DFT results

According to rev-vdW-DF2, H elimination from adsorbed cyclo[C(CH2CH3)(SiH2)CHCHCHCH] to adsorbed cyclo[C(CH2CH3)(SiH)CHCHCHCH] plus adsorbed H on the Si-terminated CoSi2(111) surface has a Si–H distance in the transition state, breaking bond of 2.68 Å, an abs(ν_imag) at the TS, rigid slab of 160 1/cm, a Q_ads^TS (Bader, net) of -0.32 e and a ZPE correction to E_a,fwd of -0.04 eV. According to rev-vdW-DF2, SiH2N(C(CH3)(NCH3))(CH3)* → SiHN(C(CH3)(NCH3))(CH3)* + H* on the Ir(111) surface (remark: the saddle is mainly another motion than the bond's breaking) has a Si–H distance in the transition state, breaking bond of 1.53 Å, an abs(ν_imag) at the TS, rigid slab of 119 1/cm, a Q_ads^TS (Bader, net) of 0.27 e and a ZPE correction to E_a,fwd of -0.04 eV. At the rev-vdW-DF2 level, the reaction SiH2N(C(CH3)(NCH3))(CH3)* → SiHN(C(CH3)(NCH3))(CH3)* + H* on Co(0001) shows a Si–H distance in the transition state, breaking bond of 2.05 Å, an abs(ν_imag) at the TS, rigid slab of 513 1/cm, a Q_ads^TS (Bader, net) of -0.38 e and a ZPE correction to E_a,fwd of -0.11 eV. According to rev-vdW-DF2, the dissociation of adsorbed SiH2CH3 into adsorbed SiHCH3 and H on the Co/Si-terminated CoSi(100) surface has a Si–H distance in the transition state, breaking bond of 2.21 Å, an abs(ν_imag) at the TS, rigid slab of 240 1/cm, a Q_ads^TS (Bader, net) of 0.04 e and a ZPE correction to E_a,fwd of -0.08 eV. According to rev-vdW-DF2, the decomposition of adsorbed cyclo[CH(SiH2)CHCHCHCH] to adsorbed cyclo[CH(SiH)CHCHCHCH] and adsorbed H on Si-terminated IrSi(011) (cell axes b < a < c) has a Si–H distance in the transition state, breaking bond of 1.98 Å, an abs(ν_imag) at the TS, rigid slab of 140 1/cm, a Q_ads^TS (Bader, net) of -0.57 e and a ZPE correction to E_a,fwd of -0.04 eV. According to rev-vdW-DF2, the reaction SiHOC(CH3)(CHC(CH3)(O))* → SiOC(CH3)(CHC(CH3)(O))* + H* on Rh(111) has a Si–H distance in the transition state, breaking bond of 1.96 Å, an abs(ν_imag) at the TS, rigid slab of 280 1/cm, a Q_ads^TS (Bader, net) of 0.48 e and a ZPE correction to E_a,fwd of -0.08 eV. According to rev-vdW-DF2, the reaction of adsorbed Si3H8 with adsorbed I to form adsorbed SiH3SiH2SiH2 and adsorbed HI on the Si-terminated (110) facet of Mo3Si has a Si–H distance in the transition state, breaking bond of 2.61 Å, a TS H···I distance (bond formation) of 1.68 Å, an abs(ν_imag) at the TS, rigid slab of 52 1/cm, a Q_ads^TS (Bader, net) of -0.50 e and a ZPE correction to E_a,fwd of -0.08 eV. According to rev-vdW-DF2, H elimination from adsorbed cyclo[CH(SiH2)CHCHCHCH] to adsorbed cyclo[CH(SiH)CHCHCHCH] plus adsorbed H on the Si-terminated NiSi2(111) surface (remark: the saddle has no imaginary mode on a rigid slab; the barrier may be too low, as DFT didn't follow the whole path) has a Si–H distance in the transition state, breaking bond of 2.01 Å, a Q_ads^TS (Bader, net) of -1.23 e and a ZPE correction to E_a,fwd of -0.08 eV. At the rev-vdW-DF2 level, the elementary step SiH3CH3* + * → SiH2CH3* + H* on W(110) (remark: it probably has a faster way to split) shows a Si–H distance in the transition state, breaking bond of 1.93 Å, an abs(ν_imag) at the TS, rigid slab of 322 1/cm, a Q_ads^TS (Bader, net) of -0.64 e and a ZPE correction to E_a,fwd of -0.03 eV. At the rev-vdW-DF2 level, SiHBr(ads) → SiBr(ads) + H(ads) on C54-TiSi2(131) (Si/Ti termination, a < b < c) (remark: further bonds break past the saddle) shows a Si–H distance in the transition state, breaking bond of 2.20 Å, an abs(ν_imag) at the TS, rigid slab of 523 1/cm, a Q_ads^TS (Bader, net) of -0.74 e and a ZPE correction to E_a,fwd of -0.08 eV. According to rev-vdW-DF2, SiH2OC(CH3)(CHC(CH3)(O))(a) → SiHOC(CH3)(CHC(CH3)(O))(a) + H(a) on molybdenum(321) has a Si–H distance in the transition state, breaking bond of 2.08 Å, an abs(ν_imag) at the TS, rigid slab of 656 1/cm, a Q_ads^TS (Bader, net) of -1.94 e and a ZPE correction to E_a,fwd of -0.07 eV. At the rev-vdW-DF2 level, surface decomposition of SiH3CH3* to SiH2CH3* + H* on the Si termination of NbSi2(10-12) shows a Si–H distance in the transition state, breaking bond of 1.96 Å, an abs(ν_imag) at the TS, rigid slab of 470 1/cm, a Q_ads^TS (Bader, net) of -0.53 e and a ZPE correction to E_a,fwd of -0.06 eV.